Calculated properties

Within r²SCAN, a P_Ga (q = 0) center (site 2 of 3) in rhombohedral As3Ga3InP [R3m, No. 160] (32-atom cell) is found to have a theoretical ε(lowest unoccupied) − ε(highest occupied) of 0.000 eV.
A P_Se center in tetragonal HfSe [I41md, No. 109] (1 in 18) was studied in HSE, where its theoretical ε(lowest unoccupied) − ε(highest occupied) equals 0.000 eV.
Within r²SCAN, Hf substituting for Y in Y6MoO12 [R-3] (1 in 12) is found to have a theoretical ε(lowest unoccupied) − ε(highest occupied) of 0.545 eV.
Within HSE, Hg substituting for In in LaPd6In [P4/mmm] (1 in 4) is found to have a theoretical ε(lowest unoccupied) − ε(highest occupied) of 0.000 eV.
Bi substituting for Te (next to 2 Cd and 2 Zn) in CdZn3STe3 [Pmm2] (1 in 12) was studied in r2SCAN+D3(BJ)-ATM, where its theoretical ε(lowest unoccupied) − ε(highest occupied) equals 0.114 eV.
Within HSE, monoclinic Hg5Se3Te2 [Cm, No. 8] is found to have a theoretical ε(lowest unoccupied) − ε(highest occupied) of 0.000 eV.
Within WC, a Ga_Al center (site 2 of 3) in triclinic Al3As6B2In [P1, No. 1] (1 in 6) (remark: doubtful: the k-points may have missed a band edge, or a crossing of bands) is found to have a theoretical ε(lowest unoccupied) − ε(highest occupied) of 0.053 eV.
A V_Ga (q = 0) center (site 2 of 4) in trigonal As8Ga9N [P31m, No. 157] (36-atom cell) was studied in HSE, where its theoretical ε(lowest unoccupied) − ε(highest occupied) equals 0.000 eV.
Within vdW-DF-C09, a Si_P center (site 2 of 3) in rhombohedral AlB6N4P3 [R3m, No. 160] (11.1% Si) is found to have a theoretical ε(lowest unoccupied) − ε(highest occupied) of 0.000 eV.
Sn substituting for Bi in AgBiF4 [I41md] (1 in 4) was studied in GGA-PBEsol, where its theoretical ε(lowest unoccupied) − ε(highest occupied) equals 0.000 eV.
A V_Si (q = 0) center (site 2 of 3) in monoclinic GeMg3N8Si4 [C2, No. 5] (32-atom cell) was studied in WC, where its theoretical ε(lowest unoccupied) − ε(highest occupied) equals 0.238 eV.
Within r²SCAN, a Rh_Pd center in L12 Pd3Sn [Pm-3m, No. 221] (1 in 24) is found to have a theoretical ε(lowest unoccupied) − ε(highest occupied) of 0.000 eV.
A V_Si (q = 0) center (site 3 of 6) in monoclinic Si6Sn [C2/m, No. 12] (42-atom cell) was studied in vdW-DF-cx, where its theoretical ε(lowest unoccupied) − ε(highest occupied) equals 0.000 eV.
A Cd_In center (site 3 of 4) in trigonal AlIn2P3 [P3m1, No. 156] (1 in 16) was studied in r2SCAN0, where its theoretical ε(lowest unoccupied) − ε(highest occupied) equals 0.000 eV.
Within PBE0, triclinic AgF6Ti [P-1, No. 2] is found to have a theoretical ε(lowest unoccupied) − ε(highest occupied) of 3.329 eV and a largest local magnetic moment (spin contribution) of 0.705 μ_B.
A Ge_P center (next to 1 P) in orthorhombic Ba5P4 [Cmce, No. 64] (1 in 16) was studied in DSH, where its theoretical ε(lowest unoccupied) − ε(highest occupied) equals 0.743 eV, its total magnetic moment per cell equals 1 μ_B and its largest local magnetic moment (spin contribution) equals 0.176 μ_B.
Within HSE, monoclinic HgPb5Te6 [C2/m, No. 12] is found to have a theoretical ε(lowest unoccupied) − ε(highest occupied) of 0.000 eV.
A Ge_B center in triclinic As6BGaIn4 [P1, No. 1] (1 in 4) was studied in HSE, where its theoretical ε(lowest unoccupied) − ε(highest occupied) equals 0.000 eV.
Y7RuO12 [P1] (close pair) was studied in GGA-PBEsol, where its theoretical ε(lowest unoccupied) − ε(highest occupied) equals 0.218 eV.
A Se_Te center in stannite CdCu2SnTe4 (1 in 16) was studied in HSE, where its theoretical ε(lowest unoccupied) − ε(highest occupied) equals 0.650 eV.
A Sn_Ge (q = 0) center (next to 1 Si and 3 Sn) in trigonal GeSi2Sn [P3m1, No. 156] (36-atom cell) was studied in OFR2, where its theoretical ε(lowest unoccupied) − ε(highest occupied) equals 0.000 eV.
Within DFT-LDA, an In_Sn center (next to 6 S) in monoclinic PtS7SeSn3 [Cm, No. 8] (1 in 6) is found to have a theoretical ε(lowest unoccupied) − ε(highest occupied) of 0.000 eV.
A Sn_Ga center (5-fold site) in orthorhombic Ga3K [F222, No. 22] (1 in 18) was studied in r²SCAN, where its theoretical ε(lowest unoccupied) − ε(highest occupied) equals 0.000 eV.
Within r2SCAN+D3(BJ), an As_In (q = 0) center (site 6 of 6) in triclinic As3In6P2Sb [P1, No. 1] (24-atom cell) is found to have a theoretical ε(lowest unoccupied) − ε(highest occupied) of 0.000 eV.